Simulation summary

BaIr$_{3}$Sn$_{2}$ (P6/mmm)
functional: r2SCAN
abs(C$_{Q}$) for Ir: 90.0 MHz
frequency of the uppermost Ir NQR line: 45.0 MHz

Si2(CN2)N2 (Aea2)
functional: r2SCAN
remark: signs depend on the cell's orientation
ionic contribution to the Pockels coefficient r$_{51}$: 0.02 pm/V
ionic contribution to the Pockels coefficient r$_{13}$: 0.14 pm/V

HgCd2O2Cl2 (C2/m)
functional: r2SCAN
electric field gradient (EFG) V$_{zz}$ at mercury nuclei: -67.7 ×10²¹ V/m²
(V$_{xx}$ − V$_{yy}$)/V$_{zz}$ at the Hg site: 0.15
abs(C$_{Q}$) for Hg: 634 MHz
frequency of the uppermost Hg NQR line: 318 MHz

TeOF2 (P21), F on O's site, site 2a at 0.2 0.54 0.94, in the growth that favours it most
functional: r2SCAN+rVV10 with HSE06 band edges
remark: further charges may be stable
defect formation enthalpy with the Fermi energy at midgap: 0.52 eV

Ba2Zr7O16 (R-3), Nb on Zr's site, site 3a at 0 0 0
functional: r2SCAN with HSE06 band edges
no-phonon line energy for hole trapping by the defect in charge state 0: 4.43 eV
lattice reorganization energy λ (h⁺ capture, initial q = 0): 0.67 eV
average phonon energy for hole capture in charge state 0: 86 meV
lower bound on the Huang–Rhys factor S for hole capture in charge state 0: 7.8
classical barrier height E$_{b}$ for nonradiative h⁺ capture at q = 0: 5.31 eV
vertical emission energy for radiative hole capture by the 0 state: 3.76 eV

Ag$_{2}$BeGeSe$_{4}$ (I$\bar{4}$), Se vacancy defect (v$_{Se}$)
functional: HSE06
(+2/+1) double donor level above the valence band: 0.27 eV
(+2/+1) double donor level below the conduction band: 1.43 eV
(+1/0) donor level above the valence band: 0.34 eV
(+1/0) donor level below the conduction band: 1.36 eV

Ni$_{2}$IrCu$_{2}$Zn$_{2}$ (C2/m)
functional: r2SCAN
electric field gradient (EFG) V$_{zz}$ at iridium nuclei: -9.38 ×10²¹ V/m²
(V$_{xx}$ − V$_{yy}$)/V$_{zz}$ at the Ir site: 0.12

IrPd$_{2}$Al$_{2}$ (Cmmm)
functional: r2SCAN
electric field gradient (EFG) V$_{zz}$ at iridium nuclei: 8.56 ×10²¹ V/m²
(V$_{xx}$ − V$_{yy}$)/V$_{zz}$ at the Ir site: 0.17
abs(C$_{Q}$) for Ir: 169 MHz
frequency of the uppermost Ir NQR line: 84.8 MHz

Sc$_{3}$Zr$_{2}$Fe$_{2}$ (C2/m)
functional: r2SCAN+SOC
anisotropy constant K: 0.15 MJ/m³
magnetocrystalline anisotropy (MCA): 0.067 meV per magnetic atom

CrFe$_{2}$Pt (P4/mmm)
functional: r2SCAN+SOC
orbital moment of Fe for c-axis magnetisation: 0.060 μ_B
orbital moment μ$_{L}$ of Fe for spins parallel to the a axis: 0.064 μ_B

Dy$_{3}$Ir$_{4}$Ge$_{13}$ (Pm$\bar{3}$n)
functional: r2SCAN
electric field gradient (EFG) V$_{zz}$ at iridium nuclei: 5.76 ×10²¹ V/m²
(V$_{xx}$ − V$_{yy}$)/V$_{zz}$ at the Ir site: 0.00
abs(C$_{Q}$) for Ir: 114 MHz
frequency of the uppermost Ir NQR line: 56.8 MHz

MgZr$_{2}$Ir$_{2}$ (Immm)
functional: r2SCAN
electric field gradient (EFG) V$_{zz}$ at iridium nuclei: 25.8 ×10²¹ V/m²
(V$_{xx}$ − V$_{yy}$)/V$_{zz}$ at the Ir site: 0.94
abs(C$_{Q}$) for Ir: 509 MHz
frequency of the uppermost Ir NQR line: 290 MHz

Sn$_{4}$TeS$_{3}$ (Pm)
functional: r2SCAN+SOC
remark: The undoped crystal's own electrons and holes change the coefficient by 10 μV/K or more up to 10¹⁸ per cm³ at 600 K and up to 10¹⁹ at 900 K, and the second set's often at heavier doping and lower temperature too. Those values hang on the gap, and on giving electrons and holes the same relaxation time. r2SCAN usually makes a gap too narrow. HSE06 gives these bands a gap of 0.66 eV
Seebeck coefficient at zero doping and T = 900 K: 16 μV K⁻¹

K$_{6}$Si$_{2}$O$_{7}$ (P2$_{1}$/c), Cl-for-O substitution (Cl$_{O}$), site 4e at 0.43 0.66 0.63, in the growth that favours it most
functional: r2SCAN with HSE06 band edges
defect formation enthalpy with the Fermi energy at midgap: 1.27 eV

BaGeTeO$_{6}$ (P$\bar{6}$c2), Ge antisite on the Te site (Ge$_{Te}$), in the growth that favours it most
functional: r2SCAN with HSE06 band edges
remark: further charges may be stable
formation energy at the VBM for charge state +1: 2.44 eV

In(TeO3)F (P21/c)
functional: r2SCAN+rVV10 and r2SCAN
effective mass of the electron polaron: 2.8 m_e

NaBa$_{2}$Cu$_{3}$S$_{5}$ (C2/m), on the r2SCAN structure
functional: G0W0@PBE
calculated E$_{g}$: 2.0 eV

RbCuAu$_{2}$S$_{2}$ (C2/m), 197Au Mössbauer spectrum
functional: r2SCAN+rVV10
Au quadrupole splitting: -4.77 mm/s
electric field gradient (EFG) V$_{zz}$ at gold nuclei: -45.0 ×10²¹ V/m²
(V$_{xx}$ − V$_{yy}$)/V$_{zz}$ at the Au site: 0.09

Ca$_{3}$Cu$_{2}$Zn$_{2}$As$_{4}$ (P$\bar{3}$m1)
functional: GW (G0W0@HSE06)
calculated minimum direct band gap: 0.94 eV
calculated E$_{g}$^SOC: 0.90 eV
calculated lowest direct bandgap including spin-orbit interaction: 0.90 eV

Hf$_{3}$Rh$_{2}$IrGa$_{3}$ (P$\bar{6}$2m)
functional: r2SCAN
electric field gradient (EFG) V$_{zz}$ at iridium nuclei: 44.5 ×10²¹ V/m²
(V$_{xx}$ − V$_{yy}$)/V$_{zz}$ at the Ir site: 0.00
abs(C$_{Q}$) for Ir: 877 MHz
frequency of the uppermost Ir NQR line: 439 MHz

TlNp$_{2}$Br$_{8}$ (P$\bar{1}$)
functional: HSE06
calculated E$_{g}$: 0.9 eV

CuMn$_{3}$O$_{8}$ (R$\bar{3}$m)
functional: r2SCAN
Θ$_{CW}$: -26 K

VS$_{3}$O$_{9}$ (Cc)
functional: r2SCAN+U shifted to the HSE06 gap
direct absorption coefficient at 589 nm: 0.00 per μm
photovoltaic efficiency limit of a 0.5 μm film from direct optical transitions: 12.8 %

HfZrRh$_{2}$Sb$_{2}$ (R3m)
functional: r2SCAN
polaronic hole mass: 0.54 m_e

C$_{22}$H$_{22}$CoN$_{4}$O$_{6}$ (P$\bar{1}$)
functional: r2SCAN+rVV10 shifted to the HSE06 gap
direct absorption edge (α = 10 μm⁻¹): 4.41 eV

Zn(0001) coating on LiGaO$_{2}$(100)
functional: r2SCAN+rVV10 with HSE06 band edges
Schottky barrier Φ$_{n}$: 1.81 eV

YScAu$_{2}$ (P4/mmm)
functional: r2SCAN
electric field gradient (EFG) V$_{zz}$ at gold nuclei: -7.91 ×10²¹ V/m²
(V$_{xx}$ − V$_{yy}$)/V$_{zz}$ at the Au site: 0.00
abs(C$_{Q}$) for Au: 105 MHz
frequency of the uppermost Au NQR line: 52.3 MHz

CdGa$_{4}$As$_{4}$Se (R3m)
functional: r2SCAN
one-dimensional r.m.s. amplitude of vibration of cadmium atoms at 298 K: 0.132 Å
one-dimensional r.m.s. amplitude of vibration of gallium atoms at 298 K: 0.097 Å
one-dimensional r.m.s. amplitude of vibration of arsenic atoms at 298 K: 0.091 Å
one-dimensional r.m.s. amplitude of vibration of selenium atoms at 298 K: 0.113 Å

YFe$_{2}$Si$_{3}$ (Cmcm)
functional: r2SCAN
maximum magnon propagation speed: 30 km s⁻¹

NbOF3 (Cmcm), interstitial H, in the growth that favours it most
functional: r2SCAN+rVV10 with HSE06 band edges
formation energy at the VBM for charge state 0: 0.97 eV

Y$_{2}$Ni$_{15}$Ir$_{2}$ (R$\bar{3}$m), 193Ir Mössbauer spectrum
functional: r2SCAN
Ir quadrupole splitting: 1.08 mm/s
electric field gradient (EFG) V$_{zz}$ at iridium nuclei: 7.00 ×10²¹ V/m²
(V$_{xx}$ − V$_{yy}$)/V$_{zz}$ at the Ir site: 0.00

GaSnIrS2 (Cm)
functional: r2SCAN
calculated E$_{g}$^SOC: 0.93 eV